Computed values

1. PbCdSe2 [P-6m2]: rev-vdW-DF2 volume 35 Å³/atom
2. TiZrCaBaO6 [#216]: r2SCAN mean electron effective mass 0.66 m_e